Computed values

hexagonal GaN, point defect Ce_Ga, atoms exchanged with reservoirs of the pure elements; rev-vdW-DF2 with HSE06 band edges (remark: not checked against measurements); formation energy ΔE_f with the Fermi level at the center of the bandgap -0.08 eV; most stable charge state with the Fermi level at midgap 1 e
gaseous TaCl4(NHMe), name: tetrachloro(methylamido)tantalum; ωB97X-D3(BJ); largest Cl–Ta–N bond angle 118 deg
amorphous In-Zn-O with In:Zn = 1:3, H atom (neighbours Zn at 1.74 Å (which has 3 O), In at 1.86 Å (4 O); nearest O at 2.63 and 2.63 Å) at an O vacancy holding one H (charge +1; as H on metal; the missing O was bonded to 1 In and 3 Zn; nearest metals Zn at 1.9 Å, In at 2.1 Å, Zn at 2.3 Å, Zn at 2.8 Å and Zn at 3.2 Å); HSE06 on r²SCAN geometries (remark: such values missed their lab check, which had only other elements; a learned potential made the glass); electric quadrupole coupling constant C_Q of the ²H nucleus 0.064 MHz; electric field gradient asymmetry parameter 0.27
β-Si3N4(0001) with 6.0 NH2/nm² and 6.0 NH/nm², band of the N-H stretch of weakly hydrogen-bonded NH bonded to two Si (one mode per cell) at the reacting site before the step N-HfCl3* + NH3 → N-HfCl2(NH2)* + HCl (earlier: HfCl4 binds at N-H and loses Cl as HCl), 1.5 nm² supercell; PBEsol; mean length of the bonds involved in the stretch 1.041 Å
amorphous SiO2 with 4.1 OH/nm², reaction Mo(CO)6 → Mo(CO)5* + CO at a full inhibitor layer of butanoic acid (bound by nPrCOOH + OH* → C4H7O2* + H2O; 3.4 per nm²), 1.45 nm² surface unit cell; r²SCAN+rVV10 (remark: one patch of a glass that a learned potential made; the slab has a lower form); reacting Mo–O bond distance at the saddle point 3.21 Å; reacting Mo–C bond distance at the saddle point 3.63 Å
vapor-phase conversion of VOCl3 and Si2H6 into VH(O)Cl2 and SiH3SiH2Cl by exchange of ligands; ωB97M-V//ωB97X-D3(BJ) (remark: not checked against measurements); molar reaction enthalpy Δ_rH at T = 298 K 33.4 kJ/mol; Gibbs free energy of reaction at 100 °C and 1 bar 22.1 kJ/mol; Gibbs free energy of reaction at 200 °C and 1 bar 19.3 kJ/mol; Gibbs free energy of reaction at 300 °C and 1 bar 16.5 kJ/mol; Gibbs free energy of reaction at 400 °C and 1 bar 13.7 kJ/mol
non-crystalline InGaZnO4, In atom (bonded to 6 O at 2.07 to 2.41 Å), defect-free, melt-quenched sample 1; r²SCAN with semicore states (remark: such values missed their lab check, which had only other elements; a learned potential made the glass); C_Q(¹¹⁵In) 292 MHz
the first intermediate in the aqueous cleavage of the Ge-Si bond of GeHF2-SiH3 (a cluster model of SiGe) by F⁻, 3 further explicit waters, etchant at 1 mol/L, associative path; at this point: adduct; B3LYP-D4/C-PCM; Ge–Si(leaving group) distance 2.389 Å
Ca-Hf co-doped wurtzite AlN with 8.33% Ca and 8.33% Hf on the cation sites, (0001) thin film under +2% biaxial strain, one quasirandom Al40Ca4Hf4N48 supercell; r²SCAN+rVV10; volume per cation 22.91 Å^3; axial ratio 1.517; ū (cell-averaged internal parameter) 0.3942; mean in-plane stress (tensile positive) 6.9 GPa
HF2⁻-mediated In–N bond breaking in aqueous [In(OH)3–NH2]⁻ (cluster model for InN under alkaline conditions), with 3 extra explicit water molecules and 1 M etchant, route where the new group first attaches to the metal; PBE0-D3(BJ)/SMD//B3LYP-D4 (remark: this method missed its lab check; continuum solvation is poor at so high a charge; the metal has fewer neighbors than in many solids, so may react far more easily than its film; the metal may hold too few waters; ωB97M-V's barriers on metals are below measured ones); ΔG‡ at 25 °C (maximum rise in G from the reactants or any prior minimum) 28.5 kJ/mol; log10(k_Eyring/s⁻¹) per bond at 25 °C with 1 mol/L etchant 7.8
wurtzite AlN with Sc on 25% of the cation sites, with the dopants confined to every second basal plane, stress-free, Al36Sc12N48 cell; LDA; static dielectric constant perpendicular to c at fixed strain 9.52; clamped static relative permittivity along the c axis 11.57
reaction Ir(EtCp)(cod)* → Ir(cyclo[CCH2CH2CHCHCH2CH2CH])(EtCp)* + H* on Ir(111) precovered with 0.6 (EtCp) per nm², 1.61 nm² cell, cod: 1,5-cyclooctadiene; harmonic transition-state theory on RPBE//rev-vdW-DF2 (remark: any barrier to entering the layer is left out; may be too fast, as any rise to the separated fragments isn't counted); log10 of the probability of reaction per impinging gas molecule at 300 °C, provided the layer does not block it -18.4
isolated Rh atom on a suspended pristine 1T-PtS2 monolayer; r²SCAN+rVV10 (remark: not checked against measurements; may not be converged); trans-sheet penetration energy barrier measured from the deepest adsorption or binding site 2.41 eV
interfacial oxygen interstitial in coincidence-matched Al3Sc(111)/Ti(0001), areal solute density 1/0.87 nm⁻², commensurate 1:4 surface cells, θ = 0°, ε(Ti) = -1.6%, -1.6%; PBEsol (remark: not checked against measurements; an idealized interface, with no sites tried inside the Ti); segregation energy of the most favorable segregation site, with respect to an interstitial site in bulk Al3Sc (negative for binding) -1.61 eV
wet chemical oxidation of the Si-Ge bond in SiGe (cluster model Si(GeH3)2F-GeH3) by aqueous H2O2, 1 M etchant, +3 explicit H2O, multi-step oxidation; PBE0-D3(BJ)/SMD//B3LYP-D4 (remark: this method missed its lab check); ΔG_RC relative to isolated reactants (T = 25 °C) 30.3 kJ/mol; G(adduct intermediate) − G(separated reactants) at 25 °C 55.3 kJ/mol; G(TS2) − G(separated reactants) at 25 °C (TS2: Ge–O formation, Si–Ge and O–O cleavage) 84.2 kJ/mol; Gibbs free energy change from the separated reactants to the product complex at 25 °C -403.8 kJ/mol
the reaction Ru(C6H6)(chd)* + O* → Ru(chd)* + cyclo[CH(O)CHCHCHCHCH]* on Ru(10-15), chd: 1,3-cyclohexadiene; r²SCAN+rVV10//rev-vdW-DF2 (remark: the same calculation in rev-vdW-DF2 missed its lab check; an earlier saddle may be higher); energy barrier measured from the isolated adsorbed reactants 2.46 eV
OH-functionalized 4H-SiC(0001) with one group per top-layer Si atom, band of the antisymmetric Si-O stretch of O bonded to two Si (one mode per cell) at the reacting site after the step O-H* + SiMe3(NMe2) → O-SiMe3* + HNMe2, 1.0 nm² supercell; PBEsol (remark: not checked against measurements; an idealized termination; the product may have lower forms; rough, from few k-points); in-plane IR intensity per cell (x + y) 9.8 km/mol
ZrB2 in P6/mmm, AlB2-type structure, in shear on (10-10) along [-12-10], other stresses relaxed; r²SCAN; strain perpendicular to the slip plane at a shear strain of 19.2% 2.1 %; strain perpendicular to the slip plane at a shear strain of 21% 2.6 %
reaction NiCp(NO)* → Ni(NO)* + (Cp)* on Ni/Si-terminated NiSi(111); rev-vdW-DF2 (remark: this method missed its lab check; DFT didn't follow the whole path); energy barrier for the surface reaction from the adsorbed initial state 1.15 eV; E_TS relative to the gas-phase reactant -1.62 eV
Ni adatom defect in free-standing monolayer GaSe; r²SCAN+rVV10 + spin-orbit coupling (remark: the same atoms are lower as another defect; such values missed their lab check); (1−/2−) level relative to the valence band maximum 2.82 eV; (1−/2−) level's depth below the conduction band minimum -0.25 eV; ε(-1/-2) vs. vacuum -3.24 eV
Ti at the coincidence interface of Ru(0001) with Al-terminated α-Al2O3(0001), most favorable segregation site, 1 solute per 0.76 nm², supercell with 3:1 surface cells, rotation angle 30°, in-plane strains in Al2O3 of -1.6% and -1.6%; r²SCAN (remark: an idealized interface, with no sites tried inside the Al2O3); smallest Ti-O spacing around the Ti solute 2.11 Å; smallest Ti-Ru spacing around the Ti solute 2.64 Å; smallest Ti-Al spacing around the Ti solute 2.66 Å; Voronoi volume of the Ti solute 13.4 Å^3
vapor-phase conversion of Ga(CH3)3 and SiH(CH3)3 into GaH(CH3)2 and Si(CH3)4 by exchange of ligands; transition-state theory with Eckart tunneling on PW6B95-D3(BJ)//ωB97X-D3(BJ) (remark: not checked against measurements); log10(k_∞/cm³ molecule⁻¹ s⁻¹) at 100 °C -31.9; log10(k_∞/cm³ molecule⁻¹ s⁻¹) at 200 °C -28.4; log10(k_∞/cm³ molecule⁻¹ s⁻¹) at 300 °C -26.1; log10(k_∞/cm³ molecule⁻¹ s⁻¹) at 400 °C -24.5
the aqueous cleavage of the Si-O bond of SiF3-OH by acid hydrolysis with H3O⁺, 3 further explicit waters, etchant at 1 mol/L, associative path; PBE0-D3(BJ)/SMD//B3LYP-D4 (remark: this method missed its lab check; probably too high, as the hydronium must stay beside the bond); Gibbs free energy change from the separated reactants to the product complex at 25 °C 27.7 kJ/mol
diamond cubic Si in Fd-3m, Te on Si's site, charge +1, spin 1/2, about Td symmetry, nucleus: Si with 4 Si at 2.35 to 2.36 Å, 3.87 Å from the atom with the most spin, mean of 12 alike; DD-PBE0 on HSE06 geometries (remark: probably depends on the cell's size; sensitive to the k-mesh); spin density integrated over the atom's Voronoi cell 0.008 electrons
wurtzite AlN in #186, point defect Si_N, overall spin moment 2 μB when the defect charge is +3, 3 μB when it is +2; r²SCAN + one-dimensional multiphonon theory with HSE06 coupling (remark: one charge is never the lowest (negative U); the spin is unsure; a lower electronic state was found; one vibration describes it poorly; other routes probably dominate; depends on where the coupling is taken; such values missed their lab check badly, and real capture can be far faster); σ_n (direct multiphonon, 300 K, q = +3) 3.5e-23 cm²
fluorine-terminated rutile SnO2(110) slab (4.7 on-top and 4.7 bridge-site F per nm²) that has adsorbed 0.8 HF per nm², surface unit cell of 1.29 nm²; RPBE//r²SCAN+rVV10 (remark: sensitive to the slab's thickness); vacuum level shift relative to the unmodified surface, referenced to the electrostatic potential deep in the slab 0.01 eV
wurtzite AlN doped with Hf (6.25% of cation sites), charge-compensated by cation vacancies (2.08% of cation sites), (0001) film, ε_xx = ε_yy = -1%, single SQS cell (Al44Hf3N48), single ferroelectric domain; PBEsol (remark: the same calculation in r2SCAN+rVV10 missed its lab check); d33,f along the film normal 4.79 pm/V
perovskite SrTiO3 with 1 Ba for Sr in 4 formula units, (001) film at -3% biaxial strain, space group Cmm2, pseudocubic axes a ≤ b; PBEsol on r²SCAN+rVV10 geometries (remark: not checked against measurements; for one orientation of the dopants); mean Z*_aa(Ba) 2.73 e; mean Born effective charge Z*_bb of Ba 2.76 e; mean Ba Born charge Z* parallel to the c axis 2.85 e; mean Z*_aa(Sr) 2.55 e; mean Born effective charge Z*_bb of Sr 2.53 e; mean Sr Born charge Z* parallel to the c axis 2.67 e
PdAl in P213, (110) surface, outer planes as cut: AlPd/Pd/Pd/AlPd at depths of 0.0/0.7/1.0/1.7 Å; RPBE//rev-vdW-DF2 (remark: not checked against measurements); surface energy per unit area (at mid-range chemical potentials) 1.5 J m-2
Mo(C6H6) on Mo(110) with 4.5 preadsorbed CN per nm², 1.12 nm² surface supercell; rev-vdW-DF2 (remark: this method missed its lab check on clean surfaces; the layer rearranges into a higher form than its reference, and a lower one may exist; it binds differently on the clean surface); adsorption energy difference from the bare surface (positive if weaker) -0.36 eV
reaction RuO4* → RuO3* + O* on Al-terminated RuAl(100) precovered with 2.8 CH3 per nm², 1.07 nm² surface supercell; harmonic transition-state theory on r²SCAN+rVV10//rev-vdW-DF2 (remark: the same calculation in rev-vdW-DF2 missed its lab check on clean surfaces' barriers; the barrier may be too high, as the path starts above the reactants' lowest state; may be too fast, as any rise to the separated fragments isn't counted); log10 of the probability of reaction per impinging gas molecule at 300 °C, provided the layer does not block it 0.0
gas-phase dissociative ionization e⁻ + SiCl3(StBu) → SiCl3⁺ + StBu + 2 e⁻; r²SCAN-D4//ωB97X-D3(BJ) (remark: not checked against measurements); E_th (thermochemical, 0 K) 11.50 eV